| crystal | space group | method | HSE06 Fermi surface complexity factor for electrons | smallest principal electron effective mass (HSE06) [m_0] | HSE06 conduction-band effective mass in the heavy-mass direction [m_0] | minimum same-k energy spacing from the lowest conduction band to the next near the conduction band minimum in HSE06 [eV] | assured n-type complexity factor calculated with the HSE06 hybrid functional | assured m*$_{DOS}$,e (HSE06) [m_0] |
|---|---|---|---|---|---|---|---|---|
| orthorhombic calcium orthostannate | #55 | hybrid DFT (HSE06) | 1 | 0.32 | 0.46 | 1.42 | 1 | 0.39 |